Q: What does r2SCAN meta-GGA give for Ta-site Ag in B-Ta₂O₅ (remark: the spin is unsure)?
A: The m_loc(Ag), q = -3, PAW-sphere projection is 0.52 Bohr magnetons.